Crystal; Symmetry; Case; Method; Result
Sb2OTe2; -; 2D sheet, ε_biax = +0.75% in plane; PBE+D3(BJ); directionally averaged hole effective mass (harmonic mean) 0.477 m_0
CdMn2SiO5; P4/nmm; -; PBE+U; "lattice parameter along the a axis 6.764 Å; lattice parameter c 4.919 Å"
Sn2CuAg5; Pmm2; +3% uniaxial strain parallel to [100]; PBE; V/N 19 A^3/atom
Pb4Au; Fd-3m; -; PBEsol; V/N 32 A^3/atom
AlLa3B; Pm-3m; -; PBEsol; computed band gap 0.0 eV
ScBi2SbSe2Te4; -; 2D sheet, ε_biax = +6% in plane; GLLB-SC; directionally averaged hole effective mass (harmonic mean) 1.165 m_0
MoWS4; P-6m2; ε = +2% along [11-20], all other strain components zero; PET-OMAD-S+D3(BJ) (machine-learned potential); lowest zone-centre optic mode frequency (negative when imaginary) 34.43 1/cm
ZnCoSiO4; Imma; (100) in-plane biaxial strain of +1%; PBEsol; "d_max from Co to its first coordination shell 2.032 Å; lattice strain Δd/d0 of the (100) planes -0.693 %"
KLiSe; P4/nmm; +0.8% uniaxial strain along [100]; PBEsol; "strain energy Es 0.180 meV per atom; uniaxial normal stress (compression negative) 0.354 GPa"
MoSnS4; Cmmm; -; PBEsol; heat of formation -0.3 eV atom⁻¹
dititanium carbide (Ti2C); Fd-3m; -; WC; computed band gap 0.0 eV
Sc2PI3; P4/mmm; -; r²SCAN; computed band gap 0.0 eV